{"formula": "AgSn4Sb5", "sg": "I4/mmm", "case": "(001)-oriented surface, film 15.0 angstroms in thickness", "xc": "SOGGA", "remark": "doubtful: it includes the strain energy of another functional's geometry", "surface energy [J/m2]": 0.4}